Computed values

In experiments on BaO2 (I4/mmm), the formation enthalpy is -634 kJ/mol (298 K).
Q: What does SevenNet-0+D3(BJ) (machine-learned potential) give for tetragonal BaO2 (I4/mmm)?
A: The energy of formation is -2.02 eV/atom.

Task: estimate the r2SCAN result for AlAgSb4O12 (P2/m) (remark: doubtful: it includes the strain energy of another functional's geometry).
Answer: energy of formation -1.50 eV/atom